Simulation summary

rev-vdW-DF2//r²SCAN+rVV10 predicts that the reaction Cl* + SiMe3(NMe2) → NMe2* + SiMe3Cl (SiMe3(NMe2) = (dimethylamino)trimethylsilane) on 2×1-reconstructed Si(100) with both atoms of each dimer terminated by one Cl apiece (1.18 nm² of surface per supercell) (remark: not checked against measurements) has a final-state energy with products adsorbed, relative to reactants at infinite separation of -0.52 eV, a reaction energy including product desorption, relative to the separated reactants of -0.27 eV and a desorption energy E_des of the gas-phase product of 0.25 eV.
RPBE//rev-vdW-DF2 predicts that the reaction BOC(CH3)(CHC(CH3)(O))* → acac* + B* on Ru(0001) (acac: acetylacetonate) (remark: not checked against measurements) has a ΔE of reaction with adsorbates at infinite separation of 0.57 eV.
rev-vdW-DF2 predicts that decomposition of adsorbed CHC(C)O to adsorbed CCO and adsorbed CH on the Cu(111) surface (remark: not checked against measurements) has a ΔE of reaction with adsorbates at infinite separation of -0.78 eV.
rev-vdW-DF2 gives the F-transfer step from adsorbed SiHF to the Ir(111) surface, SiHF* → SiH* + F* (remark: not checked against measurements) a ΔE of reaction with adsorbates at infinite separation of 1.10 eV.
rev-vdW-DF2 gives the reaction CH3C(CH)CH* → CH3CCH* + CH* on Mo(321) (remark: not checked against measurements) a ΔE of reaction with adsorbates at infinite separation of -0.48 eV.
r²SCAN+rVV10 gives the reaction HexSH → C6H13S* + H* (by S-H scission; HexSH = hexanethiol) on amorphous HfO2 surface bearing 6.7 OH groups per nm² (1.19 nm² of surface per supercell) (remark: not checked against measurements; one patch of a glass that a learned potential made; other bonds change too) a final-state energy with products adsorbed, relative to reactants at infinite separation of -0.99 eV.
r²SCAN+rVV10 gives the reaction O-H* + HfCp2Cl2 → O-Hf(C5H5)2Cl* + HCl (HfCp2Cl2 = dichlorobis(cyclopentadienyl)hafnium) on SiOCH model surface of methylated a-SiO2 (2.8 Si-CH3/nm², 1.4 OH/nm²) (1.45 nm² of surface per supercell) (remark: not checked against measurements; one patch of a glass that a learned potential made; the slab may have a lower form) a final-state energy with products adsorbed, relative to reactants at infinite separation of -0.59 eV, a reaction energy including product desorption, relative to the separated reactants of -0.15 eV, a ΔE_rxn (separated reactants → separated products, surface annealed) of -0.26 eV and a desorption energy E_des of the gas-phase product of 0.45 eV.
rev-vdW-DF2 predicts that the reaction Rh(C2H4)2* → Rh(C2H4)* + C2H4* on Rh(111) (remark: this method puts whole depositions too far uphill) has a ΔE of reaction with adsorbates at infinite separation of -0.11 eV.
rev-vdW-DF2 predicts that the reaction CCCHCH(O)O* → CHCC* + HCOO* on W(110) (remark: not checked against measurements) has a ΔE of reaction with adsorbates at infinite separation of 0.17 eV.
optB88-vdW//rev-vdW-DF2 predicts that the reaction H2* + Cl* → HCl* + H* on Mo/N-terminated β-Mo2N(001) (remark: not checked against measurements) has a ΔE of reaction with adsorbates at infinite separation of 1.70 eV.
optB88-vdW//r²SCAN+rVV10 gives the reaction N-H* + ZrCl4 → N-ZrCl3* + HCl on NH2/NH-terminated amorphous Si3N4 (4.3 NH2/nm², 4.3 NH/nm²) (1.16 nm² of surface per supercell) (remark: not checked against measurements; its edge-sharing tetrahedra may be unusually reactive; one patch of a glass that a learned potential made; the slab has a lower form) a final-state energy with products adsorbed, relative to reactants at infinite separation of -0.95 eV, a reaction energy including product desorption, relative to the separated reactants of -0.48 eV and a desorption energy E_des of the gas-phase product of 0.47 eV.
rev-vdW-DF2 gives CH3CCCCH3(a) → CH3CCCCH2(a) + H(a) on CoSi2(110)-Co/Si (remark: not checked against measurements) a ΔE of reaction with adsorbates at infinite separation of 0.08 eV.